A free-standing [110] NW (diameter 0.56 nm) of tetragonal Al₃Hf in I4/mmm (tI8 D0₂₂ lattice, 8 atoms per period, as Al₆Hf₂, at 300 K, current parallel to the wire) was studied in PBEsol + non-self-consistent spin-orbit coupling on rescaled r2SCAN geometries (remark: not checked against measurements; partly reconstructed from the ideal cut; functionals differ widely on its moments), where its ballistic Landauer conductance at μ − EF = -0.2 eV equals 3.03 G₀, its ballistic Landauer conductance at μ − EF = -0.1 eV equals 3.10 G₀, its ballistic Landauer conductance at μ − EF = +0.1 eV equals 3.43 G₀ and its ballistic Landauer conductance at μ − EF = +0.2 eV equals 3.10 G₀. Within r2SCAN on rescaled PBEsol geometries, a free-standing [110] NW (diameter 1.74 nm) of cubic CoAl in Pm3̄m (periodic Al₄₂Co₄₂ cell of 84 atoms, current parallel to the wire, at 300 K) (remark: not checked against measurements) is found to have a ballistic conductance of 11.8 G₀, a ballistic electrical conductance divided by cross-section area of 0.386 ×10¹⁵ S/m², a bulk-normalized ballistic conductance per area of 1.02, an electrical conductivity normalized to the bulk value for the same constant relaxation time of 0.621 and a G↑/(G↑ + G↓) in the ballistic limit (↑ = majority spin) of 50 %. Within PBEsol + non-self-consistent spin-orbit coupling on rescaled r2SCAN geometries, a free-standing [111] NW (diameter 0.87 nm) of cubic OsSi in Pm3̄m (periodic Os₁₂Si₁₂ cell of 24 atoms, current parallel to the wire, at 300 K) (remark: not checked against measurements) is found to have a ballistic Landauer conductance at μ − EF = -0.2 eV of 7.81 G₀, a ballistic Landauer conductance at μ − EF = -0.1 eV of 8.11 G₀, a ballistic Landauer conductance at μ − EF = +0.1 eV of 5.47 G₀ and a ballistic Landauer conductance at μ − EF = +0.2 eV of 4.64 G₀. Within r²SCAN, a free-standing 1.16 nm diameter [110] nanowire of AuAl2 in Fm-3m (25 atoms per repeat, as Al16Au9, 300 K, current along the wire) (remark: not checked against measurements) is found to have a ballistic conductance of 9.04 G₀, a ballistic electrical conductance divided by cross-section area of 0.660 ×10¹⁵ S/m², a bulk-normalized ballistic conductance per area of 0.926 and an electrical conductivity normalized to the bulk value for the same constant relaxation time of 0.598.